{"formula": "HgGeS", "case": "thin film exposing the (11-20) face, ~9 Å thick, outermost Ge replaced by Pb", "xc": "DFT (PBEsol)", "mean distance to the closest neighbouring atom [Å]": 2.541, "separation of the outermost nuclei along the surface normal [Å]": 7.886, "nearest-neighbor distance between a substituted site and the rest of the film [Å]": 2.634}
{"formula": "Co2TeO3Cl2", "case": "2D slab", "xc": "r2SCAN meta-GGA", "electron affinity (EA) [eV]": 5.87}
{"formula": "Cu5Ni", "sg": "No. 38", "case": "(010) surface, slab thickness = 6.3 Å", "xc": "r2SCAN meta-GGA", "surface energy σ [J/m2]": 1.94}
{"formula": "Al5PAsSb3", "sg": "No. 160", "case": "Ge replacing Al (next to 3 P and 1 Sb), sublattice concentration 1/20", "xc": "rMS-RPBEl", "remark": "doubtful: it includes the strain energy of another functional's geometry", "substitutional energy [eV]": 1.53}